crystal	symmetry	method	result
ZrRh₇	Fm-3m, #225	r²SCAN	average net Bader charge per Zr atom 1.74 e; average net Bader charge per Rh atom -0.25 e
La₂Y₂Ru	C2/m, #12	r²SCAN	average net Bader charge per La atom 0.64 e; average net Bader charge per Y atom 0.59 e; average net Bader charge per Ru atom -2.47 e
FeTaSe₄	P2/m, #10	r2SCAN+rVV10	average net Bader charge per Fe atom 1.11 e; average net Bader charge per Ta atom 1.89 e; average net Bader charge per Se atom -0.75 e
InTaO4	C2/m	r²SCAN	average net Bader charge per In atom 2.03 e; average net Bader charge per Ta atom 3.01 e; average net Bader charge per O atom -1.26 e
Li₇Cu₆O₁₂	P-1, #2	r²SCAN	average net Bader charge per Li atom 0.90 e; average net Bader charge per Cu atom 1.24 e; average net Bader charge per O atom -1.14 e
ordered Ba₀.₅Sr₁.₅NpN₃	C2/m, #12	r²SCAN	average net Bader charge per Ba atom 1.33 e; average net Bader charge per Sr atom 1.43 e; average net Bader charge per Np atom 2.17 e; average net Bader charge per N atom -1.66 e
ZnCrTeO₆	P-31c, #163	r²SCAN	average net Bader charge per Zn atom 1.46 e; average net Bader charge per Cr atom 2.06 e; average net Bader charge per Te atom 3.41 e; average net Bader charge per O atom -1.16 e
Zr2Zn15Al2	R-3m	r²SCAN	average net Bader charge per Zr atom 1.40 e; average net Bader charge per Zn atom -0.25 e; average net Bader charge per Al atom 0.46 e
Y₂In₉Sn	P4/mmm, #123	r²SCAN	average net Bader charge per Y atom 1.48 e; average net Bader charge per In atom -0.32 e; average net Bader charge per Sn atom -0.06 e
Tl₂PbTe₂	R-3m, #166	r2SCAN+rVV10	average net Bader charge per Tl atom 0.35 e; average net Bader charge per Pb atom 0.77 e; average net Bader charge per Te atom -0.73 e
V4Rh4Ir5	I4/m	r²SCAN	average net Bader charge per V atom 1.30 e; average net Bader charge per Rh atom -0.43 e; average net Bader charge per Ir atom -0.69 e
Ca₆N₂Te₃	I4/mmm, #139	r2SCAN+rVV10	average net Bader charge per Ca atom 1.43 e; average net Bader charge per N atom -1.99 e; average net Bader charge per Te atom -1.52 e
VMoAl	Cmcm, #63	r²SCAN	average net Bader charge per V atom 0.56 e; average net Bader charge per Mo atom -1.04 e; average net Bader charge per Al atom 0.49 e
Ru₂HfSn	P4/mmm, #123	r²SCAN	average net Bader charge per Ru atom -1.03 e; average net Bader charge per Hf atom 1.65 e; average net Bader charge per Sn atom 0.41 e
Cu₂MgAlSe₄	I-42m, #121	r²SCAN	average net Bader charge per Cu atom 0.49 e; average net Bader charge per Mg atom 1.64 e; average net Bader charge per Al atom 2.21 e; average net Bader charge per Se atom -1.21 e
Li4Pb3O8	R-3m	r²SCAN	average net Bader charge per Li atom 0.91 e; average net Bader charge per Pb atom 2.07 e; average net Bader charge per O atom -1.23 e
FrAmCl₃	I4/mcm, #140	r2SCAN+rVV10	average net Bader charge per Fr atom 0.88 e; average net Bader charge per Am atom 1.55 e; average net Bader charge per Cl atom -0.81 e
MgCrPd₁₄	P4/mmm, #123	r²SCAN	average net Bader charge per Mg atom 1.62 e; average net Bader charge per Cr atom 1.05 e; average net Bader charge per Pd atom -0.19 e
Rb₂PoSe₄	C2/m, #12	r2SCAN+rVV10	average net Bader charge per Rb atom 0.80 e; average net Bader charge per Po atom 0.49 e; average net Bader charge per Se atom -0.52 e
Mg₁₄NiSn	Amm2, #38	r²SCAN	average net Bader charge per Ni atom -3.74 e; average net Bader charge per Sn atom -2.75 e
OsO₄ (osmium tetroxide)	I-42m, #121	r2SCAN+rVV10	average net Bader charge per Os atom 2.84 e; average net Bader charge per O atom -0.71 e
Hf₆Fe₁₆Si₇	Fm-3m, #225	r²SCAN	average net Bader charge per Hf atom 1.37 e; average net Bader charge per Fe atom -0.26 e; average net Bader charge per Si atom -0.58 e
Cs2CuAuH6	I4/mmm	r²SCAN	average net Bader charge per Cs atom 0.82 e; average net Bader charge per Cu atom 0.19 e; average net Bader charge per Au atom 0.04 e; average net Bader charge per H atom -0.31 e
NpHTeI	R3m, #160	r2SCAN+rVV10	average net Bader charge per Np atom 1.72 e; average net Bader charge per H atom -0.57 e; average net Bader charge per Te atom -0.63 e; average net Bader charge per I atom -0.52 e